When monoclinic (P21/c) ZrO2 with Sr on 3.12% of the cation sites and W on 3.12% of the cation sites (stress-free, one quasi-random Zr30SrWO64 cell) is calculated with GGA-PBEsol, the tr(ε^S)/3 (static, relative) is 21.5, the lowest principal clamped static permittivity ε^S is 17.4, the median principal value of the static relative permittivity tensor, constant strain is 22.6 and the largest eigenvalue of the static dielectric tensor at fixed strain is 24.6. We ran r2SCAN ΔSCF on HSE06 geometries on an O atom (bonded to 1 H at 0.99 Å, 1 Zn at 2.04 Å and 2 In at 2.22 to 2.30 Å; bonded to the added H; 2.9 Å into the amorphous InGaZnO4 from the interface) at an O vacancy with added NH (charge +2; 1.4 Å into the amorphous InGaZnO4 from the interface) in a stack of amorphous Al2O3 on amorphous InGaZnO4 (remark: atoms' shifts narrowly missed their lab check; one small model of the interface; includes a wider rearrangement of the stack; the passivant doesn't stay bonded at the defect) and found that its O 1s BE shift (reference: mean peak position inside the amorphous InGaZnO4, defect absent) is 1.49 eV. When Ni7Ca3B2 (#166) (r²SCAN geometry) is calculated with LAK + Boltzmann transport with a constant mean free path (remark: not checked against measurements), the orbital contribution to the transverse MR ratio (3-axis avg., B·λ = 100 T·nm) is 3.9 %, the orbital contribution to the transverse MR ratio (3-axis avg., B·λ = 1000 T·nm) is 120 %, the orbital magnetoresistance with field parallel to current (average of three axes, B times mean free path = 100 T nm) is 2.0 % and the orbital magnetoresistance with field parallel to current (average of three axes, B times mean free path = 1000 T nm) is 33 %. When a Mg dopant on a Ge site in rutile germanium(IV) oxide is calculated with HSE06 hybrid DFT, the nearest-neighbour Mg–O distance, charge state 0 is 1.97 Å, the displacement of Mg from the lattice site in charge state 0 is 0.00 Å, the nearest-neighbour Mg–O distance, charge state -1 is 1.94 Å, the displacement of Mg from the lattice site in charge state -1 is 0.07 Å, the nearest-neighbour Mg–O distance, charge state -2 is 1.99 Å and the displacement of Mg from the lattice site in charge state -2 is 0.00 Å. We ran r2SCAN+rVV10 on rev-vdW-DF2 geometries on single Ru atom on freestanding pristine monolayer NbS2 in the 1H phase (remark: this method missed its lab check; noisy, as this method makes the sheet falsely magnetic) and found that its −ΔE_ads at the most stable site, relative to the free atom is 5.51 eV and its E_TS (through-sheet penetration, free atom = 0) is -2.37 eV. When polar orthorhombic (Pca21) HfO2 with uncompensated vacancies on 1.56% of the O sites (stress-free, Hf32O63 cell, single domain, axis 1 the long one and 3 along the polarization as counted from fluorite) is calculated with r2SCAN+rVV10, the e33 (clamped-ion) is 0.63 C/m², the ion-relaxation contribution to e33 is -2.15 C/m² and the clamped-ion C33 is 447 GPa. We ran r2SCAN meta-GGA on an O atom (bonded to 1 In, 1 Ga and 2 Zn; 3.64 Å from the defect) at interstitial H (charge -1; as H on metal; nearest metals Zn at 1.9 Å, In at 1.9 Å, In at 2.1 Å, In at 3.2 Å and In at 3.3 Å) in amorphous indium gallium zinc oxide with an atomic ratio of In:Ga:Zn = 2:2:1 (remark: such values missed their lab check; a learned potential made the glass; usually not the lowest form at this charge) and found that its C_Q(¹⁷O) is 4.32 MHz and its η (EFG) is 0.52. When 1,2,4-triazole adsorbed on hydroxylated anatase TiO2(001), with 4.7 terminal OH per nm² (intact molecule, surface coverage 0.78 nm^-2) is calculated with ωB97M-V//r2SCAN+rVV10 (remark: not checked against measurements; the real surface's reconstruction is left out), the E_slab+ads − E_slab − E_ads,free is -1.19 eV. When the reaction Ga* + 3 F* + PEt3(g) → Ga vacancy + GaF3(PEt3)(g) at a top Ga atom (originally bonded to 3 F and 2 O) on fluorinated (010)-oriented beta-phase Ga2O3, fluorine areal density 11.6×10¹⁴ cm⁻² (simulation cell with a 1.37 nm² cross-section parallel to the surface) is calculated with rev-vdW-DF2//r2SCAN+rVV10 (remark: not checked against measurements; the surface is metastable, as it has a lower form), the overall reaction energy per atom removed is 2.20 eV. When F at an interstitial site in zinc-blende Si0.5Ge0.5 (an ordered alloy, charge 0, spin 1/2, about Cs symmetry, nucleus: Si with 4 Ge at 2.36 to 2.40 Å, 2.36 Å from the atom with the most spin, mean of 3 alike) is calculated with DD-PBE0 on HSE06 geometries (remark: this charge is never the stable one; the isotropic part lacks core polarization), the Si-29 contact hyperfine constant is -76.9 MHz and the A_dip(²⁹Si) (A∥ = A_iso + 2A_dip) is -2.76 MHz. We ran rev-vdW-DF2//r2SCAN+rVV10 on the reaction O-H* + SiMe2(NMe2)2 → O-SiMe2(NMe2)* + HNMe2 (first ligand exchange) on amorphous SiO2 with 4.1 OH/nm² (cell cross-section 1.45 nm² parallel to the surface) (remark: r2SCAN+rVV10 missed its lab check on barriers; a higher saddle may lie on the way; one patch of a glass that a learned potential made; other bonds change too; the saddle covers only a later part of the step) and found that its reverse barrier from the adsorbed products is 1.03 eV and its ΔE‡_overall, largest rise from any state to a subsequent one, desorption step included is 0.77 eV. We ran r2SCAN meta-GGA on monoclinic (P21/c) ZrO2 with Nb on 6.25% of the cation sites and N on 3.12% of the anion sites (stress-free, one quasi-random Zr30Nb2O62N2 cell) (remark: not checked against measurements) and found that its mean high-frequency relative permittivity is 5.06.